We ran hybrid DFT (HSE06) on Zn4MgTe5 (I-4) and found that its calculated bandgap energy is 2.49 eV.
We ran DFT (r2SCAN) on a Ti2HfN4(011) slab (Cmcm) and found that its work function φ is 5.66 eV.
When ScY2N3 (P-3m1) is calculated with hybrid DFT (HSE06), the ΔEf is -1.84 eV atom⁻¹.
We ran DFT (r2SCAN) on ZnOs5Si4 (P4/mmm) and found that its shear modulus is 111 GPa and its E is 295 GPa.